DFT results

IST in #12 | SOGGA11 | density of states within about 0.4 eV of the Fermi level: 0.290 states/eV per atom
Al₆CuRu₅ in #71 | DFT-r2SCAN | density of states within about 0.4 eV of the Fermi level: 0.491 states/eV per atom
AlCuIrHf in #216, Zr_Hf defect, 1 out of 8 | DFT-HSE06 | density of states within about 0.4 eV of the Fermi level: 0.498 states/eV per atom
Al₅Cu₂Ru₂Ni in #8 | MS-PBEl | density of states within about 0.4 eV of the Fermi level: 0.460 states/eV per atom
Pd₆SiSb₂ in #157, Pb_Sb defect, 1 out of 12 | rMS-RPBEl | density of states within about 0.4 eV of the Fermi level: 0.324 states/eV per atom
Au₅Pd in #10 | vdW-DF-cx | density of states within about 0.4 eV of the Fermi level: 0.291 states/eV per atom
ScS in P63/mmc, W substituting for Sc, 1 in 18 | DFT-r2SCAN | density of states within about 0.4 eV of the Fermi level: 0.549 states/eV per atom
La2Zn4SnGe3 in P-4m2, neutral La vacancy, 30-atom cell | optPBE-vdW | density of states within about 0.4 eV of the Fermi level: 0.270 states/eV per atom
AgAu₂RhMg₄ in #166, Ca_Mg defect (next to 3 Ag, 4 Au, 6 Mg and 1 Rh), 1 out of 16 | rev-vdW-DF2 | density of states within about 0.4 eV of the Fermi level: 0.344 states/eV per atom
Zn₄Pd₂Ba₃ in #12, Mg_Zn defect (next to 1 Pd and 2 Zn), 1 out of 12 | HSE12s | density of states within about 0.4 eV of the Fermi level: 0.560 states/eV per atom
Cu₂Ca₃O₄Br₂ in #139 | HSE06+D3(BJ) | density of states within about 0.4 eV of the Fermi level: 0.111 states/eV per atom
VMoNb₂S₈ in #44, Bi_S defect (site 1 of 4), 1 out of 16 | DFT (LDA) | density of states within about 0.4 eV of the Fermi level: 0.642 states/eV per atom
LaPdSi in I41md, Gd substituting for La, 10% Gd | DFT-PBEsol | density of states within about 0.4 eV of the Fermi level: 0.685 states/eV per atom | spin polarisation near the Fermi level: -1.72 % | net spin moment of the cell: 7.048 μB | largest spin moment on one atom: 7.008 μB
Ti₂Zr₃HfN₄ in #8 | DFT-PBEsol | density of states within about 0.4 eV of the Fermi level: 0.456 states/eV per atom | energy of mixing from Zr2TiN2 and Hf2TiN2 in the C2/m structure: -0.513 meV/atom
CuMnTe2 in P-4m2, neutral Cu interstitial, 32-atom cell | DFT (LDA) | density of states within about 0.4 eV of the Fermi level: 0.405 states/eV per atom | spin polarisation near the Fermi level: 74.15 % | net spin moment of the cell: 33.04 μB | largest spin moment on one atom: 4.409 μB
YZrGe in I4/mmm, Al substituting for Ge, 1 in 10 | DFT-PBEsol | density of states within about 0.4 eV of the Fermi level: 1.002 states/eV per atom
Ni₂PdGe₂ in #1 | DFT-HSE06 | density of states within about 0.4 eV of the Fermi level: 0.280 states/eV per atom
TiHfC₂ in #160, Mn_Ti defect (site 1 of 4), 25% Mn doping | DFT-r2SCAN | density of states within about 0.4 eV of the Fermi level: 0.144 states/eV per atom | spin polarisation near the Fermi level: 0.98 % | net spin moment of the cell: 2.753 μB | largest spin moment on one atom: 2.781 μB
Al₄Ga₃ZnBa₂ in #21, Li_Ga defect (5-fold site), 1 out of 9 | DFT-PBEsol | density of states within about 0.4 eV of the Fermi level: 0.343 states/eV per atom
β-dichromium nitride in #162, Ti_Cr defect, 1 out of 18 | optB88-vdW | density of states within about 0.4 eV of the Fermi level: 1.076 states/eV per atom
MoWZr₂S₈ in #25, V_S (q = 0) defect (next to 1 W and 2 Zr), 24-atom host supercell | r2SCAN+SOC | density of states within about 0.4 eV of the Fermi level: 0.435 states/eV per atom
In₃Ca₇O₂ in #65, V_O (q = 0) defect, 24-atom host supercell | DFT-PBEsol (remark: doubtful: it relaxed to a cell whose proportions differ from the given one's by over 8%) | density of states within about 0.4 eV of the Fermi level: 0.439 states/eV per atom
AuRh₂La₂ in #65, V_Au (q = 0) defect, 25-atom host supercell | DFT-PBEsol | density of states within about 0.4 eV of the Fermi level: 0.661 states/eV per atom
NbMo11Al4 in I-42m | HSE12s | density of states within about 0.4 eV of the Fermi level: 0.337 states/eV per atom